- strontium calcium lanthanum telluride (SrCa2LaTe4) (P2/m), (001) face, terminated by half a plane of SrCa, with 2 Te beneath: r2SCAN+rVV10 work function 2.66 eV
- B2 TbZn(111), terminated by half a plane of Zn, with Tb beneath: r2SCAN work function 3.20 eV
- yttrium ruthenium boride (YRu3B2) (P6/mmm), (11-20) face, terminated by half a plane of Ru, with YRuB2 beneath: r2SCAN work function 3.94 eV
- SrPdSi3 (I4mm), (001) surface, ending in Pd over 2 Si: r2SCAN work function 4.56 eV
- CoSn (P6/mmm), (10-11) surface, ending in half a plane of Co over Sn: r2SCAN work function 4.33 eV
- intermetallic MgCu4In(110) (F-43m), terminated by half a plane of Cu, with MgCu2In beneath: r2SCAN work function 4.17 eV
- lanthanum gold germanide (LaAuGe) (P6_3mc), (10-12) face, terminated by half a plane of Au, with Ge and 2 La beneath: r2SCAN work function 3.19 eV
- mercury tin selenide (HgSnSe) (Cmme), (010) face, Hg-terminated, with SnSe beneath: r2SCAN+rVV10 work function 4.16 eV
- lanthanum molybdenum oxide (La2Mo2O7) (Pnnm), (100) face, La-terminated, with O beneath: r2SCAN work function 3.52 eV
- B3F12Sr(10-10) (P6_3/m), terminated by half a plane of F, with half a plane of F and B beneath: r2SCAN (remark: The work function lies outside the usual range, so it may be wrong) work function 10.28 eV
- hafnium copper germanide (Hf2CuGe4) (Cmcm), (010) face, Ge-terminated, with Hf beneath: r2SCAN work function 4.29 eV
- intermetallic BaAg(100) (Pnma), Ba-terminated, with Ag beneath: r2SCAN work function 2.09 eV
- cobalt tin antimonide (Co4SnSb12) (Im-3), (211) face, terminated by half a plane of Sb, with Sb beneath: r2SCAN work function 4.58 eV
- intermetallic TiW(001) (Amm2), terminated by 3 W, with Ti beneath: r2SCAN work function 4.66 eV
- intermetallic SrMg9Al2(101) (I4_1/amd), Sr-terminated, with 2 Mg beneath: r2SCAN work function 3.20 eV
- intermetallic Zr2NiAl3(0001) (R-3m), Zr-terminated, with Ni beneath: r2SCAN work function 3.52 eV
- intermetallic Ca2PdPtSn4(100) (Amm2), terminated by half a plane of Sn, with Sn and CaPt beneath: r2SCAN work function 4.45 eV
- lanthanum tin oxide (La3SnO3) (C2/m), (100) face, O-terminated, with Sn beneath: r2SCAN work function 3.12 eV
- hafnium aluminum silicide (Hf4AlSi4) (C2/m), (010) face, Hf4AlSi4-terminated, with Hf4AlSi4 beneath: r2SCAN work function 4.33 eV
- orthorhombic NiSe2(110), Se-terminated, with Se and 2 Ni beneath: r2SCAN work function 5.62 eV
- LaPtGa2Ge (I4mm), (001) surface, ending in La over Ge: r2SCAN work function 2.63 eV
- intermetallic Zn5Al3(010) (Cmmm), terminated by half a plane of Zn2Al2, with Zn3Al beneath: r2SCAN work function 4.39 eV
- intermetallic LaCuAl3(101) (I4mm), Al-terminated, with Cu beneath: r2SCAN work function 4.57 eV
- AgBa2O6Te(001) (I4/m), terminated by half a plane of Ba, with O beneath: r2SCAN work function 3.37 eV